crystal	space group	functional	result	measured
MnSe	P-3m1	r²SCAN+rVV10	density 4.59 g/cc; E_hull (compound itself excluded from the hull) 66 meV atom⁻¹; cohesive energy (E_coh) 3.95 eV/atom	MnSe (Fm-3m): density = 5.55 g/cm³ (288 K), cohesive energy = 680 kJ/mol, or 3.52 eV per atom (heats of formation)
LiPdAlF6	P-31c	r2SCAN	magnetization M 0.0 Bohr magnetons per atom	-